Computed values

Q: What does r²SCAN give for CrPt$_{2}$Sn$_{4}$ in R$\bar{3}$m, No. 166?
A: The 5p orbital population per Sn atom (occupied states) is 2.6 and the E$_{F}$-referenced center of mass of the occupied Sn 5p partial DOS is -3.45 eV.

Task: estimate the r2SCAN+rVV10 shifted to the HSE06 gap result for C6H9Cl3O in P21/c.
Answer: long-wavelength refractive index 1.62, high-frequency dielectric constant 2.62, RI at 589 nm 1.63, long-wavelength birefringence 0.058, birefringence at 589 nm 0.062 and Abbe value 58

Q: What does r²SCAN give for L12 TaCo$_{3}$?
A: The density of electronic states at ε$_{F}$ is 0.67 per eV per atom.

Q: What does r2SCAN shifted to the HSE06 gap give for Ra$_{2}$PrBiO$_{6}$ in R$\bar{3}$, No. 148?
A: The long-wavelength refractive index is 2.05, the high-frequency dielectric constant is 4.20, the RI at 589 nm is 2.11, the long-wavelength birefringence is 0.011, the birefringence at 589 nm is 0.012 and the Abbe value is 24.

Task: estimate the r²SCAN result for CaSc$_{2}$Au$_{4}$Al in R$\bar{3}$m, No. 166 (remark: metallic, and in good metals electrons carry most of the heat).
Answer: ratio of bulk modulus to shear modulus 2.43, longitudinal speed of sound 3.35 km s⁻¹, shear-wave speed c$_{s}$ 1.73 km s⁻¹, mean sound speed 1.93 km s⁻¹, Θ$_{D}$ 213 K and minimal lattice thermal conductivity (k$_{min}$) 0.52 W m⁻¹ K⁻¹

Q: What does r²SCAN give for PdPt$_{5}$Cu$_{4}$ in P4/mmm, No. 123?
A: The plasma frequency is 6.21 eV, the v$_{F}$,rms is 4.27 ×10⁵ m/s, the ρλ is 6.77 ×10⁻¹⁶ Ω m², the minimum plasma frequency is 5.04 eV, the highest plasma frequency ω$_{p}$ in any direction is 6.72 eV and the resistivity × MFP along the best axis is 5.72 ×10⁻¹⁶ Ω m².

Q: What does r2SCAN+U give for Zn$_{2}$Ta$_{2}$VO$_{8}$ in C2/c, No. 15?
A: The magnetic moment is 0.00 Bohr magnetons per atom.

Task: estimate the r²SCAN result for Pb$_{5}$Zr$_{3}$Ti$_{2}$O$_{15}$ in R3m, No. 160.
Answer: 3d orbital population per Ti atom (occupied states) 1.9, occupied Ti 3d band centre relative to the VBM -3.16 eV, 2p orbital population per O atom (occupied states) 4.9 and occupied O 2p band centre relative to the VBM -2.27 eV

Q: What does r²SCAN give for BaIr$_{2}$B$_{2}$ in I4/mmm, No. 139?
A: The average QTAIM charge of Ba is 1.30 e, the average QTAIM charge of Ir is -0.59 e and the average QTAIM charge of B is -0.06 e.

Q: What does HSE give for Ba4La2Cu6O13 in Fmmm?
A: The calculated band-gap energy is 2.45 eV.

Task: estimate the r2SCAN+rVV10 result for BaZrSe2S in P4/mmm.
Answer: conduction-band effective mass 0.25 m0

Q: What does r²SCAN give for TaFeB$_{4}$ in P6/mmm, No. 191?
A: The 450 nm reflectance is 56 %, the 550 nm reflectance is 51 %, the 633 nm reflectance is 52 % and the 650 nm reflectance is 53 %.